Calculated properties

We ran r²SCAN+rVV10 on hydroxylated wurtzite ZnO(0001), with 5.6 bridging OH per nm², after adsorbing 5.5 HCl per nm² (1.08 nm² cell) (remark: a rebuilt layer, which a real surface needn't reach; from a provisional projection; the polar slab has an unscreened field) and found that its bond-averaged Cl-Zn ICOHP for added Cl atoms with Zn coordination number 1 is -2.19 eV and its ICOBI-derived mean bond order of Cl–Zn bonds formed by added Cl having 1 Zn in the first coordination shell is 0.32.